Computed values

Compound & Symmetry & Functional & Remark & Mixing energy relative to PbSe and PbTe in the Fm-3m structure [meV atom⁻¹] \\
\hline
Pb4Te3Se & Pm-3m & DFT (PBEsol) & doubtful: the cell and its end members may not have kept one structure & 22.73 \\